Simulation summary

According to r2SCAN, ordered Cd0.5Zn0.5Te in I-42d, #122 has an electron-phonon coupling λ with 0.1 holes per atom in r2SCAN of 0.26, a logarithmic mean energy of the phonons that couple with 0.1 holes per atom in r2SCAN of 7.9 meV, a superconducting temperature by anisotropic theory with 0.1 holes per atom in r2SCAN of 0.0 K and a superconducting temperature with 0.1 holes per atom in r2SCAN of 0.0 K.